With optB86b-vdW, we obtain for ML HfS2 atop polar ML CuGaP2Se6 (polar layer strained into a √3×√3 on 1×1 coincidence cell at 30° rotation, its side without copper facing HfS2 and its dipole pointing the opposite way) (remark: not checked against measurements; rough, as the gap is nearly or fully closed; the polarity is only the starting one, as the polar layer doesn't keep both) a V(top vacuum) − V(bottom vacuum) of -0.237 V.